Calculated properties

Formula; Symmetry; Case; Functional; Remark; Result
4H-SiC; No. 186; Ta at an interstitial site, 4H polytype, charge +2, spin 1/2, about Cs symmetry, nucleus: C with 4 Si at 1.77 to 1.90 Å, 4.09 Å from the atom with the most spin, mean of 2 alike; DD-PBE0 on HSE06 geometries; -; "isotropic ¹³C hyperfine coupling constant 10.6 MHz; ¹³C anisotropic hyperfine parameter b (A∥ = a + 2b) 1.37 MHz; N↑ − N↓ in the atom's Voronoi cell 0.010 electrons"
baddeleyite (ZrO2); -; complex of H at an interstitial site and Cl at the O position, charge -1, spin 1/2, on the O site with 3 Zr at a mean 2.09 Å, about C1 symmetry, nucleus: O with 4 Zr at 2.12 to 2.27 Å, 2.12 Å from the atom with the most spin; DD-PBE0 on HSE06 geometries; -; "¹⁷O Fermi contact term 1.41 MHz; ¹⁷O dipolar hyperfine coupling T (A∥ = a_iso + 2T) -6.12 MHz; ¹⁷O CQ -0.46 MHz; N↑ − N↓ in the atom's Voronoi cell 0.062 electrons"
hydroxylated m-HfO2(001) (7.6 bridging OH nm⁻²); -; etch step *Hf + *OH + HF(g) + NH3(g) → *Hf-F + H2O(g) + NH3(g) (HF turning OH into H2O, with NH3 as the proton's relay), in-plane supercell area: 1.06 nm2; HSE06-D3(BJ)//r2SCAN+rVV10; "not checked against measurements; a barrierless path may exist; a higher saddle may lie on the way; the product is barely a minimum; the saddle covers only a later part of the step; the saddle covers only part of the step"; backward barrier from the adsorbed product state 0.03 eV
net reaction Ti(C6H6)2 (gas) + 2 SiHCl3 (gas) ⟶ TiSi (solid) + 2 C6H6 (gas) + SiCl4 (gas) + 2 HCl (gas); -; -; ωB97M(2) with measured sublimation enthalpies and rev-vdW-DF2's formation energy of the solid; the same calculation in ωB97M-V missed its lab check; ΔrH(298 K) -0.12 eV
wurtzite AlN; No. 186; C at the Al position, charge +2, Cs symmetry, local vibrational mode: the highest of 3; HSE06 at r2SCAN's lattice; -; ω_harm 1134 cm-1
a Si vacancy near the interface of Si4O5N2 on Si(001); -; 3.4 Å into the Si from interface 1, at a site bonded to 4 Si; HSE06; "one site in one model; a nearby site is lower; a lower state of another sort isn't counted; not converged with the cell's size; a broken-symmetry spin state; this method missed its lab check"; effective correlation energy U_eff at charge state -1 0.40 eV
amorphous indium gallium oxide with an atomic In:Ga ratio of 1:5; -; "O atom (bonded to 3 Ga; 2.74 Å from the defect) at an O vacancy holding one H (charge -1; as H on metal; the missing O was bonded to 1 In and 2 Ga; nearest metals Ga at 1.6 Å, Ga at 2.0 Å, In at 2.2 Å, Ga at 3.3 Å and Ga at 3.3 Å)"; HSE06 on r2SCAN geometries; "such values missed their lab check; a learned potential made the glass; metals trap two of the electrons, and in HSE06 such forms are almost never as stable as charge +1"; ¹⁷O quadrupolar coupling constant C_Q 4.73 MHz
heavily Sb-doped In2O3 (Ia-3) with 1.56% substitution on the In sublattice (4.8×10²⁰ cm⁻³); -; periodic supercell, dopant charge state q = 0, site next to 6 O, undoped r2SCAN cell parameters, SOC not included; TASK on r2SCAN geometries; not checked against measurements; number of conduction electrons per impurity atom 2
clean Ir(111) surface; -; "Ru atom (in C7H9Ru; bonded to 5 C, and to 4 Ir of the surface) of the adsorbed product of the step Ru(EtCp)2 → Ru(EtCp)* + EtCp*, areal coverage of 0.98 per square nanometer"; r2SCAN+rVV10; the product may have lower forms; "min. Ru-C bond distance 2.17 Å; maximum bond distance r_max(Ru–C) 2.29 Å; smallest r(Ru–Ir) to a substrate atom 2.43 Å; maximum Ru–Ir bond distance to the substrate 3.17 Å; vertical distance above the highest heavy atom of the adsorbate-free surface 2.0 Å"
the reaction Al(CH3CH(CH2)CH3)2* + RuCl4* → Al(CH3CH(CH2)CH3)2Cl* + RuCl3* on Al/Ru-terminated RuAl(110); -; -; r2SCAN+rVV10//rev-vdW-DF2; "this method puts whole depositions too far uphill; the slab's lower magnetic state isn't used"; surface reaction energy ΔE, each adsorbate in its own cell 0.17 eV
CoSi; P213; free-standing 1.1 nm thick (100) film, 20 atomic layers, both faces Co/Si-terminated and cut 0.87 Å above the next Co/Si layer, with 5.2 Cl atoms/nm² adsorbed in an ordered layer on the top face, 300 K, current along the more conductive in-plane <100> axis, by projection on atomic spheres; r2SCAN; "magnetic here, unlike the bulk, perhaps spuriously; functionals differ widely on its moments"; "proportion of the total ballistic conductance G_bal in atomic plane 18 from the top (a plane of silicon) 1.9 %; proportion of the total ballistic conductance G_bal in atomic plane 19 from the top (a plane of silicon) 1.8 %; proportion of the total ballistic conductance G_bal in atomic plane 20 from the top (a plane of cobalt) 9.6 %"
PtAl2; No. 225; Au diffusing by the vacancy mechanism, substitutional on the Al site, paired with V_Al; RPBE on r2SCAN geometries; "the same calculation in r2SCAN missed its lab check; an upper bound"; extrinsic diffusion activation energy (fixed vacancy concentration) 0.77 eV
mono-Cl-terminated Si(111), one Cl per top-layer Si; -; "etch step (*Si)2SiCl2 → the surface without it + SiCl2(g) (SiCl2 leaving; once the site has reacted with 1 Cl2), in-plane supercell area: 1.15 nm2"; r2SCAN+rVV10; "a structure isn't fully relaxed; an adsorbed atom starts beneath the surface; includes the strain of a crowded layer; its electronic state is in doubt"; zero-point-energy contribution to the activation barrier -0.07 eV
unsupported (-101) nanosheet comprising 8 cationic layers of m-Hf0.5Zr0.5O2 (P21/c); -; Hf planes alternating with Zr planes, NH3 coverage: 1 per 35 Å² cell on each face; HSE06 on r2SCAN+rVV10 geometries; "not checked against measurements; sensitive to the arrangement of H"; "absolute electrostatic potential energy difference between the vacuum regions on either side of the slab 0.00 eV; ionisation energy minus that of the adsorbate-free film (taken from the bulk valence band edge, mean of both sides) -1.08 eV"
MoO2Cl2 adsorbed on GaAs(110), with one OH on each top Ga and one H on each top As; -; coverage 0.74 per nm², reacted: split into MoO3Cl (with O from the surface, unbound) and Cl (on Ga), 1 Mo-Cl bond opened; HSE06-D3//r2SCAN+rVV10; "not checked against measurements; the surface is metastable, as it has a lower form; other products may be lower"; reactive adsorption energy E_ads vs. gas-phase adsorbate (more negative = stronger binding) -1.91 eV
solid Sc(C11H20NO2)3 (C11H20NO2 has SMILES COCCN=C(C)C=C([O-])C(C)(C)C); -; molecular crystal, space group P-1, 2 formula units per primitive cell, hypothetical packing copied from the Er analogue; rev-vdW-DF2; "this method missed its lab check on differences between like compounds; this functional's sublimation energies depend on the pseudopotentials"; "static sublimation energy without vibrational contributions 180.8 kJ/mol; sublimation enthalpy at 298 K, estimated as the static lattice energy magnitude minus 2RT 175.8 kJ/mol; crystal dissociation energy into unrelaxed monomers 203.5 kJ/mol; energy of the gas-phase optimised molecule relative to the isolated molecule in its crystal conformation -22.7 kJ/mol"